When Li2HfO3 (C2/m) is calculated with r²SCAN+D3(BJ)-ATM, the total (electronic + ionic) dielectric constant is 22.2.
When SrAsH (#11) (-0.8% (010) biaxial strain) is calculated with DFT-r2SCAN, the strain energy Es is 0.646 meV per atom and the average in-plane stress (σxx + σyy)/2 (tensile > 0) is -0.582 GPa.
We ran DFT-PBEsol on MnRh₂Al₃ (#123) (+1.5% (001) biaxial strain) and found that its cell volume per atom is 13.0 Å³/atom.
When ordered Mg₀.₅Zn₀.₅SnAs₂ (#7) (in the MgZnGe₂As₄ lattice) is calculated with TASK, the calculated minimum direct band gap is 1.642 eV.